{"compound": "monoclinic Ni3Bi2Se2", "space_group": "C2/m, No. 12", "system": "neutral Se antisite on the Bi site (site 1 of 2), supercell size: 28 atoms", "method": "r2SCAN", "mean density of states in a window of roughly ±0.4 eV centred on EF [states/eV per atom]": 0.386}
{"compound": "rhombohedral Sc2Rh4ZnSn", "space_group": "R-3m, No. 166", "method": "PET-OMat-S (machine-learned potential)", "atomic volume [Å³ per atom]": 16}
{"compound": "monoclinic Cd5Hg3Te8", "space_group": "Cm, No. 8", "system": "Cu replacing Hg (site 1 of 3), 1 out of 6", "method": "r2SCAN", "unit-cell parameter a [Å]": 30.28, "cell parameter along the b axis [Å]": 4.588, "lattice parameter c [Å]": 7.984, "average bond length at the dopant site (4 nearest neighbors) [Å]": 2.601, "relative change in volume per atom [%]": -2.354}
{"compound": "Ti2MoCo", "space_group": "Fm-3m", "system": "V substituting for Ti, 1 in 16", "method": "r²SCAN+SOC", "mean density of states in a window of roughly ±0.4 eV centred on EF [states/eV per atom]": 0.832}
{"compound": "V2AlC MAX phase", "system": "Cu replacing vanadium, 1 out of 16", "method": "HSEsol", "mean density of states in a window of roughly ±0.4 eV centred on EF [states/eV per atom]": 0.374}
{"compound": "Fe3Pt2", "system": "film with its surfaces parallel to the (001) planes, film thickness ~9 Å, {100}-oriented with respect to the parent cubic axes, Ru in place of the outermost Fe", "method": "vdW-DF-cx+SOC", "computed VBM–CBM gap [eV]": 0.0}
{"compound": "Ca2LaFe3O9", "space_group": "P-3m1", "method": "PBEsol", "computed VBM–CBM gap [eV]": 0.0}
{"compound": "Tb2O2Te", "space_group": "I4/mmm", "system": "(101) surface, 3.7 Å film", "method": "HSE03", "computed VBM–CBM gap [eV]": 2.2}
{"compound": "hexagonal HfCu2", "space_group": "P6/mmm, No. 191", "system": "(10-11)-oriented surface, film thickness 11.2 Å", "method": "optB86b-vdW", "E_vac − EF [eV]": 4.4}
{"compound": "triclinic ZnCd4S4Se", "space_group": "P1, No. 1", "method": "r2SCAN", "orientationally averaged effective hole mass (harmonic average) [m_e]": 0.336, "ΔE_mix vs. I-4 Cd5S4Se and I-4 Zn5S4Se [meV atom⁻¹]": 4.571}
{"compound": "tetragonal Ta3W2Ru", "space_group": "P4/mmm, No. 123", "system": "Fe replacing W, 1 out of 8", "method": "HSE06", "mean density of states in a window of roughly ±0.4 eV centred on EF [states/eV per atom]": 0.430, "degree of spin polarisation around EF [%]": 6.44, "total spin magnetic moment of the cell [μ_B]": 2.293, "maximum local spin moment [μ_B]": 2.902}
{"compound": "A15 V3Pt", "method": "PBEsol", "bulk modulus K [GPa]": 240}
{"compound": "cubic LiTaCoGa", "space_group": "F-43m, No. 216", "system": "Nb replacing Ta, 1 out of 8", "method": "MS-PBEl", "computed largest energy gap near the Fermi level [eV]": 1.075, "computed occupied-unoccupied gap [eV]": 1.075}
{"compound": "rhombohedral LaPd4ZnAl2", "space_group": "R-3m, No. 166", "method": "vdW-DF-C09", "mean density of states in a window of roughly ±0.4 eV centred on EF [states/eV per atom]": 0.470}
{"compound": "monoclinic In3Ga2P4As", "space_group": "Cm, No. 8", "system": "Pb replacing Ga (site 2 of 2), 1 out of 6", "method": "PET-OMAD-S+D3(BJ) (machine-learned potential)", "ΔE_sub [eV]": 1.7}
{"compound": "trigonal PuTa2Rh9", "space_group": "P-3m1, No. 164", "method": "WC", "mean density of states in a window of roughly ±0.4 eV centred on EF [states/eV per atom]": 1.175, "degree of spin polarisation around EF [%]": 43.87, "maximum local spin moment [μ_B]": 3.823}
{"compound": "SrZn2", "space_group": "P6/mmm", "system": "In substituting for Zn, 1 in 24", "method": "WC", "mean density of states in a window of roughly ±0.4 eV centred on EF [states/eV per atom]": 0.674}
{"compound": "trigonal HfZrCSb", "space_group": "P-3m1, No. 164", "method": "PBEsol", "bulk modulus K [GPa]": 149}
{"compound": "tetragonal ZrPd6Zn", "space_group": "P4/mmm, No. 123", "method": "r2SCAN", "mean density of states in a window of roughly ±0.4 eV centred on EF [states/eV per atom]": 0.577}
{"compound": "monoclinic Pd8Si2S", "space_group": "C2/m, No. 12", "system": "(110)-oriented surface, film thickness 7.6 Å", "method": "TM", "remark": "doubtful: the cells may differ in a second way, such as a distortion that only some of them made, so their differences needn't come from the stated change", "E_vac − EF [eV]": 4.9}
{"compound": "tetragonal W2S5O", "space_group": "I4/mmm, No. 139", "method": "r2SCAN", "bulk modulus K [GPa]": 117}
{"compound": "two-layer pseudowollastonite (CaSiO3)", "space_group": "C2/c, No. 15", "system": "Sc replacing Ca (site 1 of 2), 1 out of 6", "method": "r2SCAN", "unit-cell parameter a [Å]": 11.60, "cell parameter along the b axis [Å]": 6.800, "lattice parameter c [Å]": 10.61, "average bond length at the dopant site (8 nearest neighbors) [Å]": 2.479, "relative change in volume per atom [%]": -1.176}
{"compound": "Ag2BiSbSe4", "space_group": "Imma", "system": "(110) surface, 8.6 Å film", "method": "HSE06", "mean nearest-neighbor separation [Å]": 2.713, "film thickness (nucleus to nucleus) [Å]": 5.827, "closest atom–atom distance [Å]": 2.615}
{"compound": "tetragonal SrPbZnReO6", "space_group": "I-4, No. 82", "method": "PBEsol", "mean density of states in a window of roughly ±0.4 eV centred on EF [states/eV per atom]": 0.427, "degree of spin polarisation around EF [%]": 46.32, "maximum local spin moment [μ_B]": 0.718, "ΔE_mix vs. I4/m Sr2ZnReO6 and I4/m Pb2ZnReO6 [meV atom⁻¹]": 0.906}